- α-Al2O3(0001) slab with a fluorinated surface holding 15.3 F per nm², reaction Al* + 3 F* + 2 Hacnac(g) → Al vacancy + AlF(acnac)2(g) + 2 HF(g) (acnac = 4-iminopent-2-en-2-olate) at a top Al atom (originally bonded to 3 O and 3 F), lateral cell area of 1.37 nm²: r2SCAN+rVV10 (remark: this method missed its lab check on which materials etch) ΔE_rxn per atom removed (overall reaction) 3.96 eV
- α-AlF3(01-12) with an added AlF3 monomer, reaction Al* + 3 F* + 2 Zn(C2H5)2(g) → AlF(C2H5)2(g) + 2 ZnF(C2H5)(g) at the added Al atom (originally bonded to 5 F), lateral cell area of 1.92 nm²: rev-vdW-DF2//r2SCAN+rVV10 (remark: r2SCAN+rVV10 missed its lab check on which materials etch) ΔE_rxn per atom removed (overall reaction) 4.13 eV